Computed values

[DFT-PBEsol] VTaNb2N4 (R-3m): electronic DOS in a window of about ±0.2 eV centered on the Fermi energy = 0.581 states/eV per atom
[DFT-PBEsol] hexagonal MoNbN₂ (P-6m2, No. 187): electronic DOS in a window of about ±0.2 eV centered on the Fermi energy = 0.380 states/eV per atom
[DFT-PBE] trigonal Ni₂Pt₃CoSi₃ (P3m1, No. 156) (remark: doubtful): electronic DOS in a window of about ±0.2 eV centered on the Fermi energy = 0.610 states/eV per atom
[AM05] tetragonal HfTi₂BaO₆ (P4/mmm, No. 123): electronic DOS in a window of about ±0.2 eV centered on the Fermi energy = 0.456 states/eV per atom
[DFT-r2SCAN] tetragonal SnBaO₂S (P4/mmm, No. 123), external pressure of 4 GPa (remark: doubtful): electronic DOS in a window of about ±0.2 eV centered on the Fermi energy = 0.043 states/eV per atom
[DFT-r2SCAN] trigonal Nb₂ZrN₃ (P-3m1, No. 164), lattice parameters set to TaNb₂N₃ values: electronic DOS in a window of about ±0.2 eV centered on the Fermi energy = 0.411 states/eV per atom
[DFT-r2SCAN] rhombohedral GeSb₂Se₄ (R-3m, No. 166): electronic DOS in a window of about ±0.2 eV centered on the Fermi energy = 0.221 states/eV per atom
[DFT-PBEsol] hexagonal Al₂CuCo (P-6m2, No. 187): electronic DOS in a window of about ±0.2 eV centered on the Fermi energy = 0.493 states/eV per atom, spin polarization ratio near the Fermi energy = -8.56 %, largest local spin magnetic moment μ_spin = 0.755 μB